DFT results

gas-phase dissociation PH(OMe)⁺ → PH⁺ + OCH3 / ωB97M-V//ωB97X-D3(BJ) (remark: not checked against measurements) / dissociation energy at 0 K: 5.56 eV
gas-phase dissociation COBr2⁺ (in loosely held pieces) → CBr2 + O⁺ / ωB97M-V//ωB97X-D3(BJ) (remark: not checked against measurements; unsure, as CCSD(T) disagrees) / dissociation energy at 0 K: 10.70 eV
gas-phase dissociation Fe(CO)3(NCMe)⁺ → Fe(CO)3⁺ + MeCN, NCMe: acetonitrile / ωB97M-V//ωB97X-D3(BJ) (remark: not checked against measurements; far from the other functionals; a ground state's spin is unsure) / dissociation energy at 0 K: 1.95 eV
the gas-phase dissociation Mo(NtBu)(OH)⁻ → Mo(NtBu)⁻ + OH / ωB97M-V//ωB97X-D3(BJ) (remark: not checked against measurements) / dissociation energy at 0 K: 5.20 eV
Te(OH)2⁻ formation by gas-phase elimination of atomic O from TeO(OH)2⁻ / ωB97M-V//ωB97X-D3(BJ) (remark: not checked against measurements) / dissociation energy at 0 K: 4.21 eV
Cl⁻ + Rh(CO)3 dissociation channel of isolated RhCl(CO)3⁻ / ωB97M-V//ωB97X-D3(BJ) (remark: not checked against measurements) / dissociation energy at 0 K: 1.57 eV
gas-phase dissociation Hf(MeCp)2Me(OMe)⁻ → Hf(MeCp)2(OMe)⁻ + CH3 / ωB97M-V//ωB97X-D3(BJ) (remark: not checked against measurements; more diffuse functions might bind the anion more; the ion is at best metastable) / dissociation energy at 0 K: 2.49 eV
gas-phase dissociation MoCp⁺ → Mo⁺ + Cp / ωB97M-V//ωB97X-D3(BJ) (remark: not checked against measurements) / dissociation energy at 0 K: 3.54 eV
the gas-phase dissociation SiMe(OEt)⁻ → Si(OEt) + CH3⁻ / ωB97M-V//ωB97X-D3(BJ) (remark: not checked against measurements; more diffuse functions might bind the anion more; the ion is at best metastable) / dissociation energy at 0 K: 3.16 eV
BH(CO)⁺ formation from gaseous BH2(CO)⁺ by neutral loss of H / ωB97M-V//ωB97X-D3(BJ) (remark: not checked against measurements) / dissociation energy at 0 K: 4.44 eV
GeFBr + F⁺ dissociation channel of isolated GeF2Br⁺ / ωB97M-V//ωB97X-D3(BJ) (remark: not checked against measurements) / dissociation energy at 0 K: 11.29 eV
the gas-phase dissociation Rh(acac)(C2H4)⁻ → Rh(acac)⁻ + C2H4, acac: acetylacetonato / ωB97M-V//ωB97X-D3(BJ) (remark: not checked against measurements; a ground state's spin is unsure; spin-contaminated) / dissociation energy at 0 K: 2.25 eV
the gas-phase dissociation Ru(CO)3(PF3)⁻ → Ru(CO)3⁻ + PF3 / ωB97M-V//ωB97X-D3(BJ) (remark: not checked against measurements) / dissociation energy at 0 K: 2.09 eV
the gas-phase dissociation TaClBr4⁺ (rearranged) → TaClBr3⁺ + Br / ωB97M-V//ωB97X-D3(BJ) (remark: not checked against measurements) / dissociation energy at 0 K: 0.40 eV
dissociation of gas-phase Rh(OH)⁻ into Rh and OH⁻ / ωB97M-V//ωB97X-D3(BJ) (remark: not checked against measurements; a ground state's spin is unsure; spin-contaminated; an atom's spin-orbit lowering may be too small) / dissociation energy at 0 K: 2.44 eV
the gas-phase dissociation RhF(CO)3⁻ → Rh(CO)3⁻ + F / ωB97M-V//ωB97X-D3(BJ) (remark: not checked against measurements) / dissociation energy at 0 K: 3.35 eV